DFT results

hieratite (K₂SiF₆), (110)-oriented surface, 11.4 Å thick film / r2SCAN meta-GGA / ⟨d_NN⟩: 1.930 Å / distance between the top and bottom atomic planes of the slab: 10.71 Å / smallest interatomic separation: 1.673 Å
TaW₂(001) slab in Fmmm, 6.8 Å thick film / optB86b-vdW / workfunction: 5.06 eV
Li₄AgCl₅ in I4/mmm / GGA-PBE (remark: without LO-TO splitting) / highest phonon wavenumber at q = 0 (without LO–TO splitting): 341 cm-1
Cu₃Al₂(001) slab in C2/m, 4.2 Å thick film / GGA-PBEsol / workfunction: 4.50 eV